DFT results

formula  symmetry  system  theory  result
Rb2PdF5  P4/mmm  Br substituting for F (6-fold site), 1 in 20  r2SCAN  density of electronic states g(E) within roughly 0.4 eV on either side of the Fermi level 0.057 states/eV per atom
Rh7Pt5  C2/m  -  PBEsol  a-axis lattice constant 11.52 angstrom; lattice parameter b 3.828 angstrom; unit cell dimension c 8.599 angstrom